Crystal	Case	Functional	Remark	Work function φ [eV]
SnIn₂Se₄	two-dimensional structure	DFT-HSE06	doubtful: this k-mesh is coarse for a metal	5.17
CuO	sheet	DFT-HSE06	doubtful: this k-mesh is coarse for a metal	4.92
ZrSnSe₄	two-dimensional structure, uniaxially strained in-plane by +2%, normal to a shortest lattice vector, remaining dimensions unchanged	DFT-r2SCAN	-	6.10
HfSnS2Se2	sheet	PBE+SOC	doubtful	5.81
ZrTiSe₂Te₂	two-dimensional structure	DFT-r2SCAN	doubtful	5.02
Ga2Ge2S5	sheet, on the lattice of Sc2Ge2S5	DFT (LDA)	-	5.79
VOCl	two-dimensional structure	DFT-PBE	-	5.09
Re₃S₄Se₂	two-dimensional structure	DFT-PBE	doubtful	4.07